First-principles data

h-BN-like Al0.67Sc0.33N with 8.33% Y substitution on the cation sublattice, layers constrained to be planar, clamped to the wurtzite phase's (0001) plane at +1% biaxial strain, one quasi-random Al28Sc16Y4N48 cell by HSE06 on r²SCAN+rVV10 geometries (remark: not checked against measurements) => total energy relative to the wurtzite-structure film 164.1 meV per formula unit
m-phase HfO2(001) on an amorphous SiO2 layer, Hf atom (bonded to 2 H at 1.92 to 2.00 Å and 6 O at 2.09 to 2.57 Å; bonded to the added H; 1.3 Å into the monoclinic HfO2 from the interface) at an O vacancy with added 2 H (charge -2; 1.2 Å into the monoclinic HfO2 from the interface) in a stack by r²SCAN ΔSCF on HSE06 geometries (remark: atoms' shifts narrowly missed their lab check; one small model of the interface; the frozen core made Hf's shifts 21% too large in test molecules) => Hf 4f core-level shift (CLS) referenced to the mean binding energy within the m-HfO2 in the absence of the defect -1.77 eV
O atom adsorbed on the clean Nb(110) surface, coverage 0.81 per nm² by rev-vdW-DF2 (remark: the same calculation in r2SCAN+rVV10 missed its lab check) => ΔE_ads (negative means binding) -7.96 eV, adsorption energy referenced to half a gas-phase O2 molecule -4.88 eV
α-alumina, As interstitial defect, charge +3, no free-carrier scattering, 1e20 defects/cm³ by r²SCAN + T-matrix and Boltzmann transport (remark: this method missed its lab check on dopants that give free carriers; the defect's scattering is probably a little low) => mean defect scattering rate of 2 THz phonons 2.1 ns⁻¹, mean defect scattering rate of 3 THz phonons 13 ns⁻¹, mean defect scattering rate of 4 THz phonons 70 ns⁻¹, mean defect scattering rate of 6 THz phonons 410 ns⁻¹, mean defect scattering rate of 8 THz phonons 340 ns⁻¹, mean defect scattering rate of 12 THz phonons 280 ns⁻¹
CoAl(110) slab with Al/Co termination carrying adsorbed Al(N(CH3)2)2 by r²SCAN+rVV10//rev-vdW-DF2 (remark: the same calculation in rev-vdW-DF2 missed its lab check; the slab's lower magnetic state isn't used) => E_f (vs. Al(s), CH4(g), NH3(g), H2(g)) 1.58 eV
the gas-phase dissociative electron attachment e⁻ + PH2(NHtBu) → PH2 + NHtBu⁻ by ωB97M-V//ωB97X-D3(BJ) (remark: not checked against measurements) => thermochemical reaction threshold ΔE(0 K) 2.36 eV
reaction HiPr-amd* → iPr-amd* + H* on Co(0001), HiPr-amd: N,N'-diisopropylacetamidine, iPr-amd: N,N'-diisopropylacetamidinate by r²SCAN+rVV10//rev-vdW-DF2 (remark: the same calculation in rev-vdW-DF2 missed its lab check) => activation barrier relative to the adsorbed reactant 0.52 eV, transition-state energy relative to the gas-phase reactant -1.06 eV
gas-phase dissociative ionization e⁻ + Ir(OMe)3 → Ir(OMe)2 + OCH3⁺ (rearranged) + 2 e⁻ by ωB97M-V//ωB97X-D3(BJ) (remark: not checked against measurements; a ground state's spin is unsure) => thermochemical reaction threshold ΔE(0 K) 9.85 eV
reaction GaBr2I(g) + e⁻ → GaBrI⁺(g) + Br(g) + 2e⁻ by PBE0-D3(BJ)//ωB97X-D3(BJ) (remark: not checked against measurements) => thermochemical reaction threshold ΔE(0 K) 11.04 eV
alpha-quartz silica, Ga substitutional on Si, charge 0, spin 1/2, about C1 symmetry, nucleus: O with 1 Si at 1.69 Å and 1 Ga at 2.00 Å, with the most spin by r²SCAN on HSE06 geometries (remark: HSE06, which gave the structure, may spread the hole too far) => ¹⁷O nuclear quadrupole coupling e²Qq/h -11.0 MHz, spin density integrated over the atom's Voronoi cell 0.725 electrons
carbon in Fd-3m, complex formed by a substitutional Al dopant and a substitutional O dopant, in its lowest form at each charge by DD-r²SCAN => minimum eigenvalue of the elastic dipole tensor P(q = -1), electron chemical potential at the VBM (positive for a defect that expands the host) 10.3 eV, intermediate principal value of the elastic dipole tensor (positive = expansive) for charge state -1, Fermi level at the VBM 28.6 eV, maximum principal elastic dipole, charge -1, E_F − E_VBM = 0 (positive for expansion) 60.7 eV
vacancy-compensated Cr-doped Pca2₁ Hf0.5Zr0.5O2, Cr on 6.25% of cation sites and vacancies on 1.56% of O sites, stress-free, one quasi-random Hf15Zr15Cr2O63 cell, uniform polarization reversal with oxygen crossing the cation planes, through Pbcm by r²SCAN (remark: the same calculation in r2SCAN+rVV10 missed its lab check; real films switch at far lower fields) => E_c (intrinsic, max. path slope, forward) 21.0 MV/cm, intrinsic E_c from the steepest slope of the path (backward) 17.5 MV/cm
a-Ta2O5 with an OH site density of 4.7 sites/nm², reaction [C4H9O3P]H* + MoCl5 → [C4H9O3P]MoCl4* + HCl at a full inhibitor layer of butylphosphonic acid (bound by BuPO3H2 + OH* → PC4H10O3* + H2O; 4.7 per nm²), 1.27 nm² cell by optB88-vdW//r²SCAN+rVV10 (remark: not checked against measurements; an unconfirmed saddle; one patch of a glass that a learned potential made; the slab has a lower form) => E_TS − E(separated reactants) 1.54 eV, activation energy from the adsorbed state 2.35 eV
fcc Cu(100) roughened by a half-monolayer strip of its own atoms between two straight steps, steps about 12.6 Å apart, 64 Å² surface cell by LAK + Boltzmann transport (remark: the same calculation in r2SCAN missed its lab check) => diffusivity of surface scattering, 1 - p (0 if perfectly specular) 0.269, surface-scattering contribution to the resistivity–thickness product per surface, thick-film limit, averaged over current directions 3.07 μΩ cm nm, surface-induced resistivity increment times thickness, Δρ_s·d, per surface (thick film, step-parallel transport along [011]) 1.39 μΩ cm nm, thickness times the resistivity added by one surface of a thick film, for current crossing the steps along [01-1] 4.74 μΩ cm nm
Ti(C2H5)(CH3)Cl2* → Ti(CH3)Cl2* + C2H5* on Al-terminated Al3Ti(110) by rev-vdW-DF2 => d_TS(Ti-C), breaking bond 3.79 Å, modulus of the imaginary harmonic frequency of the transition structure on a rigid slab 86 cm⁻¹, Bader charge on the adsorbate in the transition state (net) -1.83 e, ZPE(TS) − ZPE(reactant state) -0.07 eV
CH2CH(O)CHCH* → CH2CH(O)CHC* + H* on Ir(111) by optB88-vdW//rev-vdW-DF2 (remark: the same calculation in rev-vdW-DF2 missed its lab check) => activation barrier relative to the adsorbed reactant 0.21 eV
O(2×2)/Ru(0001) surface with hcp-site O at 1/4 ML coverage, Cl atom (bonded to 3 Ru of the surface) of reacted ClF3 (split into Cl (on Ru) and 3 × F (on Ru)), coverage 0.99 per nm² by r²SCAN on r²SCAN+rVV10 geometries (remark: other products may be lower) => ground-state partial charge on Cl from Bader analysis -0.29 e, QTAIM charge of Cl in the presence of the core hole, including the hole's charge 0.07 e, Bader electrons gained by the adsorbate upon core-hole creation (overestimates the charge transfer) 0.69
[VOF3(HF)(H2O)](aq), distorted octahedral, singlet by B3LYP-D4/C-PCM with no outer waters => shortest bonded V–F distance 1.766 Å, max. V-F bond distance 1.781 Å, bond length from V to HF 2.688 Å, V–O_oxo distance 1.557 Å, V–OH2 bond length 2.092 Å
ion-pair dissociation of gaseous CaF into Ca⁺ and F⁻ by electron impact by CCSD(T)//ωB97X-D3(BJ) (remark: not checked against measurements) => thermochemical reaction threshold ΔE(0 K) 8.21 eV
β-Si3N4(0001) surface terminated with 6.0 NH2 and 6.0 NH per nm², band of the rock of NH2 bonded to Si (the 3rd highest in wavenumber of 3 such; one mode per cell) at the reacting site after the step N-H* + Hf(NMe2)4 → N-Hf(NMe2)3* + HNMe2, 1.5 nm² cell by PBEsol (remark: such values missed their lab check in r2SCAN+rVV10; the product may have lower forms; less sure, as it couples to atoms that were held) => harmonic frequency ω 788 cm⁻¹
the reaction SiH3CH3* → SiH2CH3* + H* on Si-terminated NbSi2(10-12) by harmonic transition-state theory on rev-vdW-DF2 (remark: this method missed its lab check on barriers) => decadic logarithm of the forward rate coefficient in s⁻¹ at 200 °C 13.0, decadic logarithm of the forward rate coefficient in s⁻¹ at 300 °C 13.1, decadic logarithm of the forward rate coefficient in s⁻¹ at 400 °C 13.1, 300 °C reverse rate constant per site at unit coverages, log10(k/s⁻¹) 7.0, common logarithm of the reaction probability per molecule striking the surface from the gas at 300 °C 0.0
a regular O atom near the interface of amorphous HfO2 on amorphous InGaZn4O7, 6.7 Å into the amorphous InGaZn4O7 from interface 1, total charge +1, reaction: O-H → H on another O, sought towards the channel's middle by HISS + transition-state theory with a kT/h prefactor (remark: one path at one site in one model; not checked against measurements) => log10 k_−1 (k_−1 in s⁻¹, reverse step, ZPE-corrected) at 125 °C 10.8, log10 k_−1 (k_−1 in s⁻¹, reverse step, ZPE-corrected) at 400 °C 11.9
O vacancy in the near-interface region of SiO2 on polar-face 4H-SiC, 3.1 Å into the amorphous SiO2 from interface 1, the Si face, (0001), of 4H-SiC against SiO2, at a site bonded to 2 Si, Fermi level at the VBM of 4H-SiC, against O2 molecules by HISS (remark: one site in one model; not checked against measurements) => ΔE_f, charge state +2 4.25 eV, ΔE_f, charge state +1 5.72 eV, ΔE_f, charge state 0 6.24 eV
amorphous In-Ga-Zn oxide (In:Ga:Zn = 4:1:1), O atom (bonded to 3 In and 1 Zn; 2.78 Å from the defect) at an O vacancy (charge 0; the missing O was bonded to 3 In and 1 Zn; nearest metals In at 1.9 Å, In at 2.0 Å, In at 2.4 Å, Zn at 2.7 Å and Ga at 3.6 Å) by r²SCAN (remark: such values missed their lab check; a learned potential made the glass; it may ionize in a larger cell) => ¹⁷O C_Q -3.69 MHz, η_Q 0.26